Calculated properties

Calculations on Sc2Ta2C3 (space group C2/m, #12) with r2SCAN meta-GGA yield a ΔE_f of -0.72 eV/atom.